| compound | symmetry | system | method | remark | result | observed |
|---|---|---|---|---|---|---|
| Fe₃PtNi₂ | Cmmm, orthorhombic | - | EAM (force field) | - | shear modulus (Hill average) 45.38 GPa; Young's modulus (Hill average) 124.3 GPa; Poisson's ratio (Hill average) 0.370; longitudinal speed of sound in a polycrystal 4.372 km/s; transverse speed of sound in a polycrystal 1.986 km/s; elastic Debye temperature 294.9 K | - |
| CuScO₂ | Pna2₁, orthorhombic | lattice parameters set to CuGaO₂ values | MACE-MPA-0 (machine-learned potential) | without LO-TO splitting | highest zone-center phonon frequency 613 cm-1 | - |
| Sr₂NH | P3̄m1, trigonal | lattice parameters set to Ba₂NH values | evGW0@PBEsol | - | calculated band gap 2.6 eV | - |
| SrPt₂SiAl | I4̄m2, tetragonal | - | LAK | - | formation energy -1.0 eV/atom | - |
| ScInGaN₃ | P3m1, trigonal | external pressure of 12 GPa | GGA-PBEsol | without LO-TO splitting | highest zone-center phonon frequency 659 cm-1 | - |
| Sc5InGaN7 | R3m | - | HSE06 | doubtful: it includes the strain energy of another functional's geometry | formation energy -1.4 eV/atom | - |
| Cu2GaAlSe4 | I-42m | - | HSE06 | - | calculated band gap 1.4 eV | CuAl0.5Ga0.5Se2 (alloy): band gap 2.21 eV (single crystal, 10 K, from A exciton series, wavelength-modulated reflectivity) |
| greenockite (CdS) | - | +1.5% shear, axes [0001] and [11̄00] | r²SCAN | - | mean distance to the nearest neighbour 2.546 Å; shortest distance from Cd to its first shell of neighbours 2.546 Å; longest distance from Cd to its first shell of neighbours 2.553 Å | - |
| NbVB8 | C2/m | at 3 GPa | LDA+SOC | - | density of states within about 0.2 eV of the Fermi level 0.319 states/eV per atom | - |
| ZrTi₂Pd | P4/mmm, tetragonal | - | r2SCAN+rVV10 | - | formation energy -0.3 eV/atom | - |
| Cs₃Rb₅S₄ | Pm, monoclinic | - | r²SCAN | - | lowest optical phonon at the zone centre (negative if imaginary) 27.35 cm⁻¹; mean electronic relative permittivity 3.423; long-wavelength refractive index (mean over directions) 1.850 | - |
| PdNiSn₄ | P4/mmm, tetragonal | lattice parameters set to PdAuSn₄ values | r²SCAN | - | resistivity times mean free path, ρλ (along c) 14.94 10⁻¹⁶ Ω m² | - |
| Zr₂PbAsTe₂ | P4̄m2, tetragonal | - | HSE06+D3(BJ) | - | volume 22 Å³/atom | - |
| InB₃Sb₂As₂ | Amm2, orthorhombic | biaxial ε∥ = -1.5%, (001) plane | HSE06 | - | calculated band gap 0.0 eV | - |
| La₂LuSnN | P4/mmm, tetragonal | - | vdW-DF | - | formation energy -1.0 eV/atom | - |
| HfTa₂W₃ | Cmm2, orthorhombic | - | PET-OMAD-S (machine-learned potential) | - | bulk modulus 202 GPa | - |
| 1T-HfS₂ | - | external pressure of 4 GPa | HSE06+D3 | - | volume 20 Å³/atom | - |
| NiPtCu₈ | P4/m, tetragonal | biaxial ε∥ = -0.8%, (001) plane | GGA-PBEsol | - | lowest optical phonon at the zone centre (negative if imaginary) 118.6 cm⁻¹ | - |
| ZrGeO₄ | Cmmm, orthorhombic | biaxial ε∥ = -0.75%, (001) plane | HSE06+BSE | - | refractive index at 589 nm with excitons 2.134 | - |
| Si₇Ge | P4̄3m, cubic | - | LDA | - | formation energy 0.0 eV/atom | - |
| CuGaTeS | Cc, monoclinic | - | GGA-PBEsol | - | formation energy -0.4 eV/atom | - |
| SrLaAgIn | F4̄3m, cubic | - | MACE-MPA-0 (machine-learned potential) | - | bulk modulus 38 GPa | - |
| wolframite-type MgMoO4 | P2/c | - | vdW-DF3-opt2 | without LO-TO splitting | highest zone-center phonon frequency 878 cm-1 | - |
| TiIrBi | F4̄3m, cubic | - | TPSSh | - | volume 20 Å³/atom | - |
| TiIr7 | Fm-3m | +2% biaxial strain in the (001) plane | HSE06 | without LO-TO splitting | highest zone-center phonon frequency 206 cm-1 | - |
| PtCu₂In | P4/mmm, tetragonal | - | MACE-MPA-0 (machine-learned potential) | - | elastic constant C44 63.76 GPa; Poisson's ratio (Hill average) 0.337; longitudinal speed of sound in a polycrystal 4.121 km/s; transverse speed of sound in a polycrystal 2.042 km/s; elastic Debye temperature 276.1 K | - |
| CdYAsSe | R3m, rhombohedral | - | mBEEF | - | calculated band gap 1.6 eV | - |
| Ba₂CaSnSeS₃ | Pm, monoclinic | - | GGA-PBEsol | - | mean electron effective mass 0.43 m_e | - |
| PbCdSnS3 | P3m1 | - | r²SCAN | doubtful: two programs disagree under PBEsol | mean electron effective mass 0.27 m_e | - |
| MnCo₃Ga₄ | P4/mmm, tetragonal | under uniaxial strain of +2% in the [001] direction | HSE06 | - | net magnetic moment 0.9 μB/atom | - |
| CaSr₃S₄ | P4/mmm, tetragonal | biaxial ε∥ = +1.5%, (100) plane | GGA-PBEsol | without LO-TO splitting | highest zone-center phonon frequency 265 cm-1 | - |
| Mn₂AlIn | P4/mmm, tetragonal | - | GGA-PBEsol | - | calculated band gap 0.0 eV | - |